Simulation summary

According to transition-state theory on HSE06-D3(BJ)//r2SCAN+rVV10, the reaction [C5H15N2Si]* + Ru(tmm)(CO)3 → [C5H15N2Si]Ru(tmm)(CO)2* + CO (Ru(tmm)(CO)3 = tricarbonyl(trimethylenemethane)ruthenium) at a full inhibitor layer of tris(dimethylamino)(methyl)silane (bound by SiMe(NMe2)3 + H* → SiC5H15N2* + C2H7N; 1.4 per nm²), less one molecule per cell, on amorphous SiO2 surface bearing 4.1 OH groups per nm² (in-plane cell area 1.45 nm², pressure of the gas 10 Pa) (remark: not checked against measurements; an unconfirmed saddle; one patch of a glass that a learned potential made; the slab has a lower form; with estimated vibrations) has a log10 k_fwd (k_fwd in s⁻¹, adsorbed reactant) at 250 °C of -13.3.

According to transition-state theory on ωB97M-V//r2SCAN+rVV10, the reaction HfCl4 → HfCl3* + Cl* at a full inhibitor layer of iodoethane (bound by EtI → C2H5* + I*; 1.7 per nm²) on amorphous HfO2 with 6.7 OH per nm² (1.19 nm² cell, gas at 10 Pa) (remark: not checked against measurements; one patch of a glass that a learned potential made; with estimated vibrations) has a log10 k_fwd (k_fwd in s⁻¹, adsorbed reactant) at 250 °C of 1.5.

At the transition-state theory on HSE06-D3(BJ)//r2SCAN+rVV10 level, the reaction [C5HF6O2]* + Ru(tmm)(CO)3 → [C5HF6O2]Ru(tmm)(CO)2* + CO (Ru(tmm)(CO)3 = tricarbonyl(trimethylenemethane)ruthenium) at a full inhibitor layer of hexafluoroacetylacetone (enol) (bound by Hhfac + NH2* → C5HO2F6* + NH3; 1.7 per nm²), less one molecule per cell, on a-Si3N4 with 4.3 NH2/nm² and 4.3 NH/nm² (in-plane cell area 1.16 nm², pressure of the gas 10 Pa) (remark: not checked against measurements; its edge-sharing tetrahedra may be unusually reactive; one patch of a glass that a learned potential made; the slab has a lower form; with estimated vibrations) shows a log10 k_fwd (k_fwd in s⁻¹, adsorbed reactant) at 250 °C of -6.4.

According to transition-state theory on optB88-vdW//r2SCAN+rVV10, the reaction HfCp(NMe2)3 → Hf(C5H5)(NMe2)2* + NMe2* (HfCp(NMe2)3 = (cyclopentadienyl)tris(dimethylamido)hafnium) at a full inhibitor layer of methanesulfonic acid (bound by MeSO3H → CH3SO3* + ½ H2; 5.7 per nm²) on bare Ru(0001) surface (in-plane cell area 1.57 nm², pressure of the gas 10 Pa) (remark: not checked against measurements; a structure isn't fully relaxed; an inhibitor lifts off the surface, over an unknown barrier; from a constrained structure, not a true saddle; includes a rearrangement of the surface; its electronic state is in doubt; the inhibitors move aside, over an unknown barrier; with estimated vibrations) has a log10 k_fwd (k_fwd in s⁻¹, adsorbed reactant) at 250 °C of -30.6.

At the transition-state theory on HSE06-D3(BJ)//r2SCAN+rVV10 level, the reaction O-H* + MoCl5 → O-MoCl4* + HCl at a full inhibitor layer of methanethiol (bound by MeSH + OH* → CH3S* + H2O; 4.5 per nm²), less one molecule per cell, on amorphous Al2O3 with 7.2 OH per nm² (1.11 nm² cell, gas at 10 Pa) (remark: not checked against measurements; an unconfirmed saddle; one patch of a glass that a learned potential made; the slab has a lower form; with estimated vibrations) shows a log10 k_fwd (k_fwd in s⁻¹, adsorbed reactant) at 400 °C of -3.4.